Simulation summary

At the optB88-vdW//rev-vdW-DF2 level, the reaction Ni(iPr-amd)2* → Ni(CH3CH(CH3)NC(CH2)NCH(CH3)CH3)(iPr-amd)* + H* on Ni/Si-terminated NiSi(111) precovered with 3.9 I per nm² (1.54 nm² cell, iPr-amd: N,N'-diisopropylacetamidinate) (remark: the same calculation in rev-vdW-DF2 missed its lab check on clean surfaces' barriers; the barrier may be too high, as the path starts above the reactants' lowest state) shows an activation barrier from the adsorbed reactant of 1.81 eV and an energy of the transition state relative to the gas-phase reactant of 0.01 eV. According to RPBE//rev-vdW-DF2, the reaction Pt(CH3)2(cod)* → Pt(CH3)(cod)* + CH3* on Pt(111) (cod: 1,5-cyclooctadiene) (remark: it probably has a faster way to split; the reactant is unbound in this method, so this means little) has an activation barrier from the adsorbed reactant of 0.66 eV. At the r²SCAN+rVV10//rev-vdW-DF2 level, the dissociation of adsorbed SiF₂N(CH₃)₂ to adsorbed N(CH₃)₂ and SiF₂ on Si-terminated HfSi(210) (lattice constants b < c < a) (remark: the same calculation in rev-vdW-DF2 missed its lab check) shows an activation barrier from the adsorbed reactant of 0.86 eV. At the RPBE//rev-vdW-DF2 level, the reaction Pt(CH3)3(Cp)* → Pt(CH3)2(Cp)* + CH3* on Si-terminated PtSi(011) (axes b < a < c) precovered with 3.8 N(CH3)2 per nm² (1.58 nm² cell) (remark: the reactant is unbound in this method, so this means little) shows an activation barrier from the adsorbed reactant of 1.52 eV. According to RPBE//rev-vdW-DF2, the reaction Ir(C2H4)2(Cp)* → Ir(C2H4)2* + (Cp)* on Ir(211) (remark: an adsorbate's ring lies on the surface, and has nearly left its metal; the saddle has no imaginary mode on a rigid slab; it probably has a faster way to split) has an activation barrier from the adsorbed reactant of 0.02 eV. According to rev-vdW-DF2, *CH₃NC(CH₃)N → *CH₃NC(CH₂)N + *H on NiAl(100) (Al-terminated) (remark: this method missed its lab check) has an activation barrier from the adsorbed reactant of 1.11 eV. At the RPBE//rev-vdW-DF2 level, the reaction SiHCl3* → SiHCl2* + Cl* on Si-terminated tetragonal MoSi2(112) precovered with 3.6 (Cp) per nm² (1.65 nm² cell) (remark: the barrier may be too high, as the path starts above the reactants' lowest state; the layer rearranges into a higher form than its reference, and a lower one may exist; the search may have missed a lower arrangement of the layer; DFT didn't follow the whole path; the reactant is unbound in this method, so this means little) shows an activation barrier from the adsorbed reactant of 3.04 eV. At the r²SCAN+rVV10//rev-vdW-DF2 level, *CH₃OH → *CH₃O + *H on Ni₂Al₃(101̄1) (Al-terminated) (remark: the same calculation in rev-vdW-DF2 missed its lab check) shows an activation barrier from the adsorbed reactant of 0.35 eV and an energy of the transition state relative to the gas-phase reactant of -0.67 eV. According to RPBE//rev-vdW-DF2, the reaction Hf(NH2)(Cp)* → HfCp(NH)* + H* on Hf/N-terminated HfN(100) (remark: the barrier may be too low, as DFT didn't follow the whole path) has an activation barrier from the adsorbed reactant of 0.76 eV. According to rev-vdW-DF2, the reaction CH* → C* + H* on Al-terminated D023-ZrAl3(110) (remark: this method missed its lab check; the surface itself rearranges) has an activation barrier from the adsorbed reactant of 1.62 eV. According to rev-vdW-DF2, the reaction CCHCC* → CHCC* + C* on Al/Cu-terminated θ-CuAl₂(101) (remark: this method missed its lab check; the surface itself rearranges) has an activation barrier from the adsorbed reactant of 1.02 eV. According to RPBE//rev-vdW-DF2, the reaction Si3H8* → SiH3SiH2SiH2* + H* on Si-terminated NiSi2(111) precovered with 15.6 Ni per nm² (1.15 nm² cell) (remark: an adsorbate has partly split; it may split as it lands) has an activation barrier from the adsorbed reactant of 0.24 eV. According to optB88-vdW//rev-vdW-DF2, the reaction SiH2Cl2* → SiH2Cl* + Cl* on Si-terminated MnP-type RhSi(011) (axes b < a < c) precovered with 8.8 Cl per nm² (1.58 nm² cell) (remark: the same calculation in rev-vdW-DF2 missed its lab check on clean surfaces' barriers) has an activation barrier from the adsorbed reactant of 1.80 eV and an energy of the transition state relative to the gas-phase reactant of 1.36 eV. According to optB88-vdW//rev-vdW-DF2, the reaction CH3CH2I* → C2H5* + I* on Ru(0001) precovered with 0.6 cymene per nm² (1.59 nm² cell, cymene: p-cymene) (remark: the same calculation in rev-vdW-DF2 missed its lab check on clean surfaces' barriers) has an activation barrier from the adsorbed reactant of 0.43 eV and a reverse activation barrier from the separately adsorbed products of 1.84 eV. According to optB88-vdW//rev-vdW-DF2, the reaction Ru(acac)2(CO)2* → Ru(acac)(CO)2* + acac* on Al-terminated RuAl(100) precovered with 11.2 H per nm² (1.61 nm² cell, acac: acetylacetonate) (remark: the same calculation in rev-vdW-DF2 missed its lab check on clean surfaces' barriers; the saddle is mainly another motion than the bond's breaking) has an activation barrier from the adsorbed reactant of 0.57 eV. According to RPBE//rev-vdW-DF2, the reaction TaCp(CO)2* → TaCp(CO)* + CO* on N-terminated ε-TaN(10-11) (remark: a pose with a barely broken bond is lower; the top lies below the separated reactants or products) has an activation barrier from the adsorbed reactant of -0.01 eV. At the optB88-vdW//rev-vdW-DF2 level, the SiH₃–H bond-breaking step SiH₄* → SiH₃* + H* on Si-terminated Mo₃Si(110) with 3.7 N(CH₃)₂ nm⁻² preadsorbed (1.35 nm² cell) (remark: the same calculation in rev-vdW-DF2 missed its lab check on clean surfaces' barriers; the layer rearranges into a higher form than its reference, and a lower one may exist; the search may have missed a lower arrangement of the layer; the top lies below the separated reactants or products) shows an activation barrier from the adsorbed reactant of 0.34 eV, a reverse activation barrier from the separately adsorbed products of -0.03 eV, an energy of the transition state relative to the gas-phase reactant of -0.63 eV and an energy of the transition state less that on the clean surface, both relative to the gas of 0.42 eV. According to RPBE//rev-vdW-DF2, the reaction IrCl(CO)3* → IrCl(CO)2* + CO* on Si-terminated IrSi(011) (axes b < a < c) precovered with 3.8 N(CH3)2 per nm² (1.57 nm² cell) (remark: it may split as it lands; the saddle has no imaginary mode on a rigid slab; the reactant is unbound in this method, so this means little; the top lies below the separated reactants or products) has an activation barrier from the adsorbed reactant of -0.01 eV. At the RPBE//rev-vdW-DF2 level, the loss of one H atom from adsorbed CH₃CH₂CH₂CH₂ to the Rh(100) surface, leaving CH₃CH₂CH₂CH* and H* shows an activation barrier from the adsorbed reactant of 0.25 eV. According to RPBE//rev-vdW-DF2, the reaction TiCpCl3* → TiCl3* + (Cp)* on Al-terminated γ-TiAl(110) precovered with 6.6 H per nm² (1.37 nm² cell) (remark: the layer rearranges into a lower form than its reference; counts from the reactant's rearranged layer; the top may be too high, as its layer is in a higher form than the reactant's; DFT didn't follow the whole path) has an activation barrier from the adsorbed reactant of 1.31 eV. According to optB88-vdW//rev-vdW-DF2, the elementary step SiCl₄* → SiCl₃* + Cl* on CoSi(100) (Co/Si termination) precovered with 1.9 cyclopentadienyl (Cp) per nm² (1.56 nm² cell) (remark: the same calculation in rev-vdW-DF2 missed its lab check on clean surfaces' barriers; DFT didn't follow the whole path) has an activation barrier from the adsorbed reactant of 0.40 eV. At the optB88-vdW//rev-vdW-DF2 level, Mo((CH₃)₃CN)2Cl₂* → Mo((CH₃)₃CN)Cl₂* + (CH₃)₃CN* on Mo(110) with 11.4 Si nm⁻² preadsorbed (1.75 nm² cell) (remark: the same calculation in rev-vdW-DF2 missed its lab check on clean surfaces' barriers; the surface itself rearranges; an adsorbed state may be short-lived; the barrier may be too high, as the path starts above the reactants' lowest state) shows an activation barrier from the adsorbed reactant of 0.92 eV. At the rev-vdW-DF2 level, the reaction SiH2Cl2* → SiHCl2* + H* on Si-terminated CoSi2(111) precovered with 2.7 Me-amd per nm² (1.49 nm² cell, Me-amd: N,N'-dimethylacetamidinate) (remark: this method missed its lab check on clean surfaces' barriers; the layer has a lower arrangement that the search missed) shows an activation barrier from the adsorbed reactant of 0.15 eV. According to optB88-vdW//rev-vdW-DF2, the reaction CH2CHC* → CHCHC* + H* on Al/Cu-terminated η2-CuAl(001) (axes b < c < a) (remark: the same calculation in rev-vdW-DF2 missed its lab check) has an activation barrier from the adsorbed reactant of 1.51 eV.